First-principles data

[transition-state theory on rev-vdW-DF2//r²SCAN+rVV10 (no better than guessing on published processes)] Ru(0001), with a quarter layer of O in hcp hollows (2×2) versus amorphous SiO2 with 4.1 OH per nm², initial uptake of MoOCl4 with no inhibitor, precursor at 10 Pa (remark: this method missed its lab check on sticking probabilities; first steps on ideal surfaces, not a film's selectivity; one patch of a glass that a learned potential made; the slab has a lower form; this approach missed its lab check on selectivity; uptake on O-covered Ru may be too high): log10 of the uptake rate on O-covered Ru over that on SiO2 (250 °C) = 2.3, log10 of the uptake rate on O-covered Ru over that on SiO2 (400 °C) = 2.9, log10 of the uptake rate on O-covered Ru over that on SiO2 (550 °C) = 3.2